At the r²SCAN+rVV10 level, CF4 on an a-HfO2 slab with a surface density of 6.7 F per nm² (coverage 0.84 per nm², intact) (remark: one small patch, and a learned potential made the glass; the surface is metastable, as it has a lower form) shows a sum of the net atomic Bader charges over the adsorbate of -0.02 e and a vacuum level shift upon adsorption of -0.22 eV.

According to rev-vdW-DF2, atomic H adsorbed on Rh(111) precovered with 1.3 hfac per nm² (1.57 nm² cell, hfac: hexafluoroacetylacetonate) has a Bader net charge Q_ads of -0.16 e, a ΔΦ_ads of -0.01 eV and a maximum harmonic vibrational wavenumber of the adsorbate of 1095 cm-1.

According to rev-vdW-DF2, Cu(cyclo[CCHCHCHCH]) adsorbed on Al/Cu-terminated θ-CuAl2(101) has a Bader net charge Q_ads of -1.75 e, a work function change upon adsorption at one adsorbate per 1.41 nm² of -0.06 eV and a maximum harmonic vibrational wavenumber of the adsorbate of 3129 cm-1.

According to rev-vdW-DF2, Hf(MeCp)2(CH3) adsorbed on Si-terminated HfSi(210) (axes b < c < a) has a Bader net charge Q_ads of -0.08 e, a work function change upon adsorption at one adsorbate per 2.14 nm² of -0.71 eV and a maximum harmonic vibrational wavenumber of the adsorbate of 3183 cm-1.

According to rev-vdW-DF2, Ir(MeCp)(cod) adsorbed on Ir(211) precovered with 5.5 H per nm² (1.82 nm² cell, cod: 1,5-cyclooctadiene) (remark: an adsorbate's ring lies on the surface, and has nearly left its metal) has a Bader net charge Q_ads of 0.19 e, a ΔΦ_ads of -1.17 eV and a maximum harmonic vibrational wavenumber of the adsorbate of 3081 cm-1.

At the rev-vdW-DF2 level, CH3* on Ru(10-15) at a CH3 precoverage of 7.4 nm⁻² (1.35 nm² cell) shows a Bader net charge Q_ads of -0.29 e, a ΔΦ_ads of 0.02 eV and a maximum harmonic vibrational wavenumber of the adsorbate of 3001 cm-1.

According to rev-vdW-DF2, adsorbed MoF6 on Mo(321) with preadsorbed O at 10.8 atoms/nm² (1.11 nm² cell) (remark: the layer rearranges into a higher form than its reference, and a lower one may exist; it may split as it lands) has a Bader net charge Q_ads of -1.37 e, a ΔΦ_ads of 0.97 eV and a maximum harmonic vibrational wavenumber of the adsorbate of 681 cm-1.

At the r²SCAN+rVV10 level, the nitrogen adatom on GaAs(110) functionalized with one OH group at each top-layer gallium and one hydrogen atom at each top-layer arsenic (coverage 0.74 per nm²) (remark: the surface is metastable, as it has a lower form; at best metastable, as a reacted form is lower in r2SCAN+rVV10; a bond of the surface opens) shows a sum of the net atomic Bader charges over the adsorbate of -1.39 e, a vacuum level shift upon adsorption of 0.24 eV and an absolute value of the Hirshfeld magnetic moment on the adsorbate of 0.38 μB.

According to rev-vdW-DF2, SiH3CH3 adsorbed on Si-terminated TaSi2(10-12) precovered with 7.9 Br per nm² (1.53 nm² cell) (remark: the surface itself rearranges; an adsorbed state may be short-lived; the layer has a lower arrangement that the search missed; may include a further rebuilding of the surface) has a Bader net charge Q_ads of 0.00 e, a ΔΦ_ads of 0.02 eV and a maximum harmonic vibrational wavenumber of the adsorbate of 3023 cm-1.

According to rev-vdW-DF2, Si2H6 adsorbed at 9.6 CO nm⁻² precoverage on the Si-terminated tetragonal WSi2(112) surface (1.24 nm² cell) (remark: the surface itself rearranges; the layer rearranges into a lower form than its reference; an adsorbed state may be short-lived; the layer has a lower arrangement that the search missed; the search may have missed a lower arrangement of the layer; may include a further rebuilding of the surface; the layer is metastable) has a Bader net charge Q_ads of 0.09 e, a ΔΦ_ads of -0.34 eV and a maximum harmonic vibrational wavenumber of the adsorbate of 2190 cm-1.

According to r²SCAN+rVV10, adsorbed NH2 on clean ZrN(100) (coverage 0.73 per nm², intact) (remark: the program warned about an electronic state) has a sum of the net atomic Bader charges over the adsorbate of -0.69 e, a change in work function on adsorption (ΔΦ) of 0.01 eV and an absolute value of the Hirshfeld magnetic moment on the adsorbate of 0.00 μB.

According to rev-vdW-DF2, AlH(CH3) on Al/Ir-terminated IrAl(110) with 2.9 preadsorbed CH2CHCH2 per nm² (1.02 nm² cell) (remark: a bond is so stretched that an adsorbate may be little more than its pieces) has a Bader net charge Q_ads of 1.00 e, a ΔΦ_ads of -0.17 eV and a maximum harmonic vibrational wavenumber of the adsorbate of 3006 cm-1.

According to rev-vdW-DF2, CH3C(CH2)NCHCHN adsorbed on Al-terminated NiAl(100) has a Bader net charge Q_ads of -3.66 e, a work function change upon adsorption at one adsorbate per 1.0 nm² of -0.17 eV and a maximum harmonic vibrational wavenumber of the adsorbate of 3098 cm-1.

According to rev-vdW-DF2, adsorbed Al(CH3)2 on the Al-terminated γ-phase TiAl(110) slab with a preadsorbed Br coverage of 7.3 nm⁻² (1.37 nm² cell) (remark: the surface itself rearranges; the layer rearranges into a lower form than its reference; the layer has a lower arrangement that the search missed; may include a further rebuilding of the surface) has a Bader net charge Q_ads of 0.81 e, a ΔΦ_ads of -0.55 eV and a maximum harmonic vibrational wavenumber of the adsorbate of 3020 cm-1.

At the rev-vdW-DF2 level, Ru(chd) adsorbed on Al/Ru-terminated RuAl(110) (chd: 1,3-cyclohexadiene) shows a Bader net charge Q_ads of -0.38 e, a work function change upon adsorption at one adsorbate per 1.01 nm² of -0.69 eV and a maximum harmonic vibrational wavenumber of the adsorbate of 3094 cm-1.

According to rev-vdW-DF2, TiBr4 adsorbed on Al-terminated Al3Ti(110) precovered with 7.1 Br per nm² (1.4 nm² cell) (remark: the surface itself rearranges; the layer has a lower arrangement that the search missed; may include a further rebuilding of the surface) has a Bader net charge Q_ads of -0.01 e, a ΔΦ_ads of -0.05 eV and a maximum harmonic vibrational wavenumber of the adsorbate of 386 cm-1.

At the rev-vdW-DF2 level, Al(CH3)2Cl adsorbed on Al/Co-terminated CoAl(110) precovered with 6.6 CO per nm² (0.91 nm² cell) shows a Bader net charge Q_ads of 0.07 e, a ΔΦ_ads of -0.25 eV and a maximum harmonic vibrational wavenumber of the adsorbate of 3012 cm-1.

At the r²SCAN+rVV10 level, RuO4 on bare h-La2O3(0001) (coverage 0.83 per nm², intact) shows a sum of the net atomic Bader charges over the adsorbate of -0.34 e and a vacuum level shift upon adsorption of 0.68 eV.

According to rev-vdW-DF2, SiH3Cl adsorbed on Si-terminated Mo3Si(110) precovered with 7.4 Br per nm² (1.35 nm² cell) has a Bader net charge Q_ads of 0.00 e, a ΔΦ_ads of -0.10 eV and a maximum harmonic vibrational wavenumber of the adsorbate of 2196 cm-1.

At the rev-vdW-DF2 level, AlH(CH3) adsorbed on Al/Sc-terminated Al3Sc(111) precovered with 4.3 N(CH3)2 per nm² (1.16 nm² cell) (remark: the layer rearranges into a higher form than its reference, and a lower one may exist) shows a Bader net charge Q_ads of 0.84 e, a ΔΦ_ads of -0.08 eV and a maximum harmonic vibrational wavenumber of the adsorbate of 2992 cm-1.

According to r²SCAN+rVV10, NH2 adsorbed on a free monolayer of MoSe2 (coverage 0.66 per nm², intact) has a sum of the net atomic Bader charges over the adsorbate of -0.06 e, a vacuum level shift upon adsorption of -0.14 eV and an absolute value of the Hirshfeld magnetic moment on the adsorbate of 0.87 μB.

At the rev-vdW-DF2 level, Ta(CH3)2 adsorbed on Al-terminated Al3Ta(110) precovered with 17.9 Ta per nm² (1.4 nm² cell) (remark: the surface itself rearranges; the layer rearranges into a lower form than its reference; an adsorbed state may be short-lived) shows a Bader net charge Q_ads of -0.49 e, a ΔΦ_ads of -0.18 eV and a maximum harmonic vibrational wavenumber of the adsorbate of 2969 cm-1.

At the r²SCAN+rVV10 level, octafluorocyclobutane adsorbed on Si(111), with one Cl on each top Si atom (coverage 0.87 per nm², intact) shows a sum of the net atomic Bader charges over the adsorbate of -0.02 e and a vacuum level shift upon adsorption of -0.01 eV.

According to rev-vdW-DF2, an atom of chlorine bound to the silicon-terminated (10-12) face of NbSi2 already covered with 16.3 fluorine atoms per square nanometer (1.53 nm² cell) (remark: the surface itself rearranges; the layer has a lower arrangement that the search missed; may include a further rebuilding of the surface) has a Bader net charge Q_ads of -0.67 e, a ΔΦ_ads of 0.02 eV and a maximum harmonic vibrational wavenumber of the adsorbate of 352 cm-1.

At the rev-vdW-DF2 level, RuCl4 on H-precovered (12.3 H/nm²) Ru/Si-terminated CsCl-type RuSi(110) (0.97 nm² cell) (remark: the surface itself rearranges; the layer rearranges into a higher form than its reference, and a lower one may exist) shows a Bader net charge Q_ads of -1.43 e, a ΔΦ_ads of 0.07 eV and a maximum harmonic vibrational wavenumber of the adsorbate of 320 cm-1.

According to r²SCAN+rVV10, GaMe3 adsorbed on amorphous Si3N4 with 4.3 F and 4.3 NH per nm² (coverage 0.86 per nm², intact) (remark: one small patch, and a learned potential made the glass; the surface is metastable, as it has a lower form) has a sum of the net atomic Bader charges over the adsorbate of -0.05 e and a vacuum level shift upon adsorption of 0.65 eV.

At the r²SCAN+rVV10 level, WF6 adsorbed on GaN(10-10) with one OH on each top Ga and one H on each top N (coverage 1.01 per nm², intact) (remark: at best metastable, as a reacted form is lower in r2SCAN+rVV10; a bond of the surface opens) shows a sum of the net atomic Bader charges over the adsorbate of -0.50 e and a vacuum level shift upon adsorption of 1.52 eV.

At the r²SCAN+rVV10 level, SiH2Cl2 on clean Ge(111)-(2×2) with adatoms and rest atoms (coverage 0.60 per nm², intact) (remark: at best metastable, as a reacted form is lower in r2SCAN+rVV10) shows a sum of the net atomic Bader charges over the adsorbate of -0.05 e and a vacuum level shift upon adsorption of -0.09 eV.

According to r²SCAN+rVV10, C2H6 on bare TiN(111) (Ti termination) (coverage 1.08 per nm², intact) (remark: the slab's magnetism is unchecked; the slab's magnetism is probably much exaggerated; at best metastable, as a reacted form is lower in r2SCAN+rVV10) has a sum of the net atomic Bader charges over the adsorbate of -0.13 e, a change in work function on adsorption (ΔΦ) of -0.55 eV and an absolute value of the Hirshfeld magnetic moment on the adsorbate of 0.24 μB.

At the r²SCAN+rVV10 level, adsorbed WCl5 on clean InP(110) (coverage 0.68 per nm², intact) shows a sum of the net atomic Bader charges over the adsorbate of -0.70 e, a vacuum level shift upon adsorption of 0.54 eV and an absolute value of the Hirshfeld magnetic moment on the adsorbate of 1.12 μB.

At the rev-vdW-DF2 level, SiCl4 adsorbed at 4.0 N(CH3)2 nm⁻² precoverage on the Si-terminated tetragonal MoSi2(112) surface (1.24 nm² cell) shows a Bader net charge Q_ads of -0.01 e, a ΔΦ_ads of 0.03 eV and a maximum harmonic vibrational wavenumber of the adsorbate of 591 cm-1.

According to rev-vdW-DF2, CoH(PF3)4 adsorbed on Si-terminated CoSi2(111) precovered with 4.7 I per nm² (1.49 nm² cell) has a Bader net charge Q_ads of -0.10 e, a ΔΦ_ads of 0.08 eV and a maximum harmonic vibrational wavenumber of the adsorbate of 1952 cm-1.